Calculated properties

| crystal | symmetry | case | functional | remark | surface energy [J/m²] | observed |
|---|---|---|---|---|---|---|
| MoAlB MAB phase | Cmcm | (001) surface, 7.7 Å film | DFT (PBEsol) | - | 3.06 | - |
| C1 N1 Nb2 | P-3m1, trigonal | (10-10)-oriented surface, 7.8 Å film | DFT (PBEsol) | - | 2.66 | - |
| 3R-copper indium oxide | - | (10-10)-oriented surface, 5.7 Å film | DFT (PBEsol) | - | 1.35 | - |
| Pt1 Re1 S2 Te2 | Imm2, orthorhombic | (110)-oriented surface, 15.3 Å film | PET-MAD-S 1.6 (machine-learned potential) | - | 0.46 | - |
| TiMo | Cmmm | (010) surface, 9.2 Å film | revPBE | - | 2.16 | - |
| rhombohedral Bi | R-3m | (10-11) surface, 18.9 Å film | PET-OMat-S (machine-learned potential) | - | 0.30 | Bi (phase not stated): mean surface energy 0.501 J/m² (509 to 518 K) |
| Cd2 Th1 | P6/mmm, hexagonal | (11-20)-oriented surface, 7.5 Å film | PET-MAD-S 1.6 (machine-learned potential) | - | 1.16 | - |
| rock salt lead(II) telluride | - | (001)-oriented surface, 16.4 Å film | DFT-LDA | doubtful: it includes the strain energy of another functional's geometry | 0.29 | - |
| TiTaWMo | Cmm2 | (010) surface, 4.5 Å film | DFT (PBE) | doubtful: it includes the strain energy of another functional's geometry | 2.62 | - |
| Ag2 Ba1 S2 | P-3m1, trigonal | (11-20)-oriented surface, 8.8 Å film | DFT (PBEsol) | doubtful: it includes the strain energy of another functional's geometry | 0.46 | - |
| α-cristobalite silicon dioxide | - | (001)-oriented surface, 5.3 Å film | rev-vdW-DF2 | doubtful: it includes the strain energy of another functional's geometry | 1.98 | SiO2 (phase not stated): mean surface energy 0.287 J/m² |
| Al4 Co1 Ru1 | R-3m, rhombohedral | (11-20)-oriented surface, 8.1 Å film | DFT (PBE) | doubtful: it includes the strain energy of another functional's geometry | 1.47 | - |
| hexagonal trilithium phosphide | - | (11-20)-oriented surface, 10.6 Å film | PBE+D3 | doubtful: it includes the strain energy of another functional's geometry | 1.03 | - |
| C1 Li1 | Immm, orthorhombic | (010)-oriented surface, 7.2 Å film | r2SCAN meta-GGA | doubtful: it includes the strain energy of another functional's geometry | 0.96 | - |
| rock salt rubidium bromide | - | (110)-oriented surface, 7.4 Å film | DFT-LDA | doubtful: it includes the strain energy of another functional's geometry | 0.27 | - |
| Ba1 Mo1 S4 | I41/a, tetragonal | (001)-oriented surface, 12.2 Å film | PET-OMat-S (machine-learned potential) | - | 0.12 | - |